Calculated properties

When NbSi5C6 (space group P3m1) is calculated with r2SCAN meta-GGA, the N(E) within ~0.4 eV of EF is 0.182 states/eV per atom.
We ran DFT (PBEsol) on Ni2YSi2 (space group I4/mmm) and found that its N(E) within ~0.4 eV of EF is 0.600 states/eV per atom.
When NiAs-type CrTe (space group P63/mmc) is calculated with DFT (PBE), the N(E) within ~0.4 eV of EF is 0.583 states/eV per atom, the spin polarization around the Fermi energy is 48.04 % and the largest atomic spin magnetic moment is 3.361 μB. Experimentally, it has an ordered moment of 2.45 μB (NiAs type, for Cr).
We ran SCAN on a neutral Vac_Si center (site 2 of 4) in Sn2Si4C3Ge3 (space group P3m1) (36-atom cell) and found that its N(E) within ~0.4 eV of EF is 0.166 states/eV per atom.
We ran LAK on an O_N center in Zr2N (space group P42/mnm) (1 in 8) and found that its N(E) within ~0.4 eV of EF is 0.416 states/eV per atom.
When Sn substituting for Si (next to 4 Si and 4 Ti) in Ti3WSi8 (space group Pm) (1 in 32) is calculated with RPBE, the N(E) within ~0.4 eV of EF is 0.416 states/eV per atom.
When NiMoP2 (space group P63/mmc) is calculated with DFT (PBE), the N(E) within ~0.4 eV of EF is 0.345 states/eV per atom.
We ran DFT (PBEsol) on NbZr3C4 (space group R-3m) and found that its N(E) within ~0.4 eV of EF is 0.246 states/eV per atom.
We ran WC on a neutral O_i center in ZrSi2-type HfSi2 (30-atom cell) and found that its N(E) within ~0.4 eV of EF is 0.249 states/eV per atom.
When a neutral Si_Ge center (site 1 of 2) in Si2CGe (space group P3m1) (32-atom cell) is calculated with MS2, the N(E) within ~0.4 eV of EF is 0.138 states/eV per atom.
When a Fe_Pt center in NiCo2Pt (space group P3m1) (25% Fe) is calculated with DFT (PBE), the N(E) within ~0.4 eV of EF is 0.941 states/eV per atom, the spin polarization around the Fermi energy is -57.70 %, the total magnetic moment per cell is 19.93 μB and the largest atomic spin magnetic moment is 2.698 μB.
We ran DFT (PBE) on Pt3RuZr4Si4 (space group Pm) and found that its N(E) within ~0.4 eV of EF is 0.517 states/eV per atom.
We ran WC on WNbVTaO8 (space group Imm2) and found that its N(E) within ~0.4 eV of EF is 0.353 states/eV per atom.
We ran optB88-vdW on MoWC2 (space group P-3m1) and found that its N(E) within ~0.4 eV of EF is 0.310 states/eV per atom.
We ran optB88-vdW on Sn3Ge3Si2 (space group Fmm2) and found that its N(E) within ~0.4 eV of EF is 0.056 states/eV per atom and its excess enthalpy over a mechanical mixture of P-4m2 Ge3Si and P-4m2 Sn3Si is 20.53 meV atom⁻¹.
We ran DFT (PBEsol) on Hf substituting for La in LaB6 (space group Pm-3m) (1 in 4) and found that its N(E) within ~0.4 eV of EF is 0.141 states/eV per atom.
We ran r2SCAN+D3(BJ) on MoNbN2 (space group P-6m2) and found that its N(E) within ~0.4 eV of EF is 0.526 states/eV per atom.
We ran r2SCAN meta-GGA on Fe4Sr2P3Br3 (space group Amm2) and found that its N(E) within ~0.4 eV of EF is 0.396 states/eV per atom, its spin polarization around the Fermi energy is -30.70 % and its largest atomic spin magnetic moment is 2.840 μB.
We ran DFT (PBE) on a neutral Cu_Al center in Al3CuHf2 (space group R-3m) (24-atom cell) and found that its N(E) within ~0.4 eV of EF is 0.758 states/eV per atom.
When CuOsO3 (space group R-3c) is calculated with DFT-LDA, the N(E) within ~0.4 eV of EF is 0.695 states/eV per atom.
When C substituting for N in InBNSb (space group R3m) (1 in 7) is calculated with DFT (PBE), the N(E) within ~0.4 eV of EF is 0.115 states/eV per atom.
We ran DFT-LDA on AlGaNAs (space group R3m) and found that its N(E) within ~0.4 eV of EF is 0.145 states/eV per atom.
When NbMnBr6 (space group P-31m) is calculated with vdW-DF-C09 (remark: doubtful), the N(E) within ~0.4 eV of EF is 0.348 states/eV per atom and the spin polarization around the Fermi energy is -34.78 %.
We ran DFT-LDA on GeSi2C2Sn (space group I-4m2) and found that its N(E) within ~0.4 eV of EF is 0.136 states/eV per atom.